Mn₁₂Tm in I4̄m2, dilute Te impurity
functional: r²SCAN
remark: it replaces Mn
solution energy at the solubility limit: 2.78 eV
ΔV: 9.6 Å³ per solute atom

GaPtTh in P6̄2m, dilute Al impurity
functional: r²SCAN
remark: it replaces Ga
solution energy at the solubility limit: -0.02 eV
ΔV: 0.6 Å³ per solute atom

PdNi₇Si₈ in P1̄, dilute P impurity
functional: r²SCAN
remark: it replaces Si
solution energy at the solubility limit: 0.38 eV
ΔV: -0.2 Å³ per solute atom

Fe₂Zr₄N in Fd3̄m, dilute Si impurity
functional: r²SCAN
remark: it replaces Fe
solution energy at the solubility limit: 0.65 eV
ΔV: 2.3 Å³ per solute atom

CsCl-type ReTi, dilute Mn impurity
functional: r²SCAN
remark: it replaces Re
solution energy at the solubility limit: -0.20 eV
ΔV: 1.0 Å³ per solute atom
impurity moment μ_imp: 3.3 Bohr magnetons

Ti3Se4 in C2/m, dilute B solute on Se's site
functional: r²SCAN
solution energy at the solubility limit: 2.37 eV
ΔV: -12.1 Å³ per solute atom

RhTe in P63/mmc, dilute Mn solute
functional: r²SCAN
remark: it replaces Te
solution energy at the solubility limit: 0.36 eV
ΔV: -7.9 Å³ per solute atom
impurity moment μ_imp: 4.2 Bohr magnetons

η2-AlCu, dilute Ag impurity
functional: r²SCAN
remark: it replaces Al
solution energy at the solubility limit: 0.32 eV
ΔV: 2.5 Å³ per solute atom

half-Heusler AuMnSb, dilute Mo impurity
functional: r²SCAN
remark: it replaces Au
solution energy at the solubility limit: 1.22 eV
ΔV: -2.2 Å³ per solute atom
impurity moment μ_imp: 1.0 Bohr magnetons

Al₆Mn in Cmcm, dilute Si impurity
functional: r²SCAN
remark: it replaces Al
solution energy at the solubility limit: 0.57 eV
ΔV: -5.9 Å³ per solute atom

D019 SnFe₃ in P6₃/mmc, dilute Al impurity
functional: r²SCAN
remark: it replaces Sn
solution energy at the solubility limit: 0.20 eV
ΔV: -6.2 Å³ per solute atom
impurity moment μ_imp: -0.1 Bohr magnetons

W2C in P-31m, dilute Zr solute on W's site
functional: r²SCAN
solution energy at the solubility limit: 0.31 eV
ΔV: 4.7 Å³ per solute atom